First-principles data

At the r²SCAN on r²SCAN+rVV10 geometries level, a surface Ru atom (bonded to 6 Al and 4 Ru, and to 2 Cl and Mo of the adsorbate; 0.4 Å above the adsorbate-free surface's top heavy atom) beside intact adsorbed MoOCl4 on bare RuAl(110) (coverage 1.00 per nm²) (remark: at best metastable, as a reacted form is lower) shows a Ru Bader charge (ground state) of -1.04 e and a Bader charge on core-ionised Ru, counting the hole's positive charge of -1.00 e.